First-principles data

compound  space group  system  theory  remark  result  experiment
BaPdAgBi2  P4/nmm, #129  -  v2-sregTM  -  electronic density of states near the Fermi level (within about 0.4 eV) 0.385 states/eV per atom  -
wurtzite magnesium selenide  P63mc, #186  -  hybrid DFT (HSE06)  -  lattice parameter a 4.223 angstrom; c 6.805 angstrom; density ρ 3.263 g/cm3; mean nearest-neighbor separation 2.573 angstrom; average bond length from Se to its 4 closest atoms 2.575 angstrom  a = 4.145, c = 6.723 Å (hexagonal); MgSe (halite type, Fm-3m): density 4.27 g/cm³
Cu3Ag3Sn2  Pmm2, #25  m/n superlattice, m = 1, n = 1  DFT (PBEsol)  -  electronic density of states near the Fermi level (within about 0.4 eV) 0.268 states/eV per atom  -
CaMgLa2Ga8  P-4m2  1 + 1 superlattice  DFT (r2SCAN)  -  density ρ 5.968 g/cm3; mean nearest-neighbor separation 2.896 angstrom; lattice parameter a 5.677 angstrom; c 7.770 angstrom; average bond length from Ca to its 16 closest atoms 3.337 angstrom; average bond length from Mg to its 16 closest atoms 3.322 angstrom  -
1T-NbSe2  P-3m1  -  DFT (r2SCAN)  -  electronic density of states near the Fermi level (within about 0.4 eV) 0.523 states/eV per atom  -
Zr2WSi2  P4/mbm, #127  -  DFT (LDA)  -  electronic density of states near the Fermi level (within about 0.4 eV) 0.392 states/eV per atom  -
CaCoAuSi2  I-4m2  -  hybrid DFT (HSE06)  -  theoretical bandgap 0.0 eV  -
CV2  P-3m1, #164  -  hybrid DFT (HSE06)  doubtful: it includes the strain energy of another functional's geometry  formation energy per atom -0.6 eV atom⁻¹  CV2 (phase not stated): formation enthalpy -146 kJ/mol, or -0.504 eV/atom (298 K)
Ta5VAu2  P-4m2, #115  -  DFT (PBEsol)  -  volume per atom 17 Å³/atom  -
Pb3SnS2Te2  Cm, #8  -  WC  -  theoretical bandgap 0.6 eV  -
Ti4SnSb  P-3m1  2 + 2 superlattice  r2SCAN-L  -  electronic density of states near the Fermi level (within about 0.4 eV) 1.046 states/eV per atom  -
V2Ni3Pd3  Pmmn, #59  m/n superlattice, m = 2, n = 2  PET-OMat-S (machine-learned potential)  -  formation energy per atom -0.2 eV atom⁻¹  -
Ti3Si  Pmmn, #59  -  DFT (r2SCAN)  doubtful: the average over energy may be far from the value at the Fermi level itself, and can even change the other way  electronic density of states near the Fermi level (within about 0.4 eV) 0.827 states/eV per atom  -
MgAuB4  P6/mmm, #191  m/n superlattice, m = 2, n = 2  PBEsol+SOC  -  electronic density of states near the Fermi level (within about 0.4 eV) 0.275 states/eV per atom  -
CoRuCuAl2  Pmn21, #31  m/n superlattice, m = 2, n = 2  DFT (r2SCAN)  -  volume per atom 12 Å³/atom  -
FeNiGe2  P6/mmm, #191  m/n superlattice, m = 2, n = 2  DFT (PBEsol)  -  formation energy per atom -0.3 eV atom⁻¹  -